## WMoTe₄, 2D form, +0.8% in-plane biaxial strain
LDA results
electron affinity: 3.93 eV

## GeO, sheet
MS2 results
electron affinity: 3.47 eV

## HfZrSe4, sheet, +3% biaxial strain in its plane
r2SCAN results
electron affinity: 5.03 eV

## HgVSe₂S, 2D form, at the lattice parameters of HgPSe₂S
PBE results
electron affinity: 4.91 eV

## Ge₂Bi₂S₅, 2D form
WC results
electron affinity: 5.17 eV

## PbSeO3, sheet, +3% biaxial strain in its plane
r²SCAN+SOC results
electron affinity: 2.48 eV

## PbGeO₂, 2D form
HSE06 results
electron affinity: 1.91 eV

## mercuric chloride (HgCl₂), 2D form
LDA results
electron affinity: 4.69 eV

## Sb₂SSeI₂, 2D form, +3% in-plane biaxial strain
PBE+D3 results
electron affinity: 4.47 eV

## MoSe2, sheet, -0.5% uniaxial strain along a shortest lattice vector
PBE results
electron affinity: 3.86 eV

## HfSnS₂Se₂, 2D form
r2SCAN results
remark: doubtful
electron affinity: 6.21 eV

## WMoSe₄, 2D form
HSE03 results
electron affinity: 3.58 eV

## TiSn₂S₃Se₃, 2D form
PBE results
remark: doubtful
electron affinity: 5.98 eV

## WMoS₄, 2D form
LDA results
electron affinity: 4.40 eV

## BiSbSeTe₂, 2D form, uniaxially strained by +1.5% along a shortest lattice vector
r2SCAN results
electron affinity: 4.42 eV

## germanium selenide (GeSe), 2D form, -1% in-plane biaxial strain
PBEsol results
electron affinity: 3.39 eV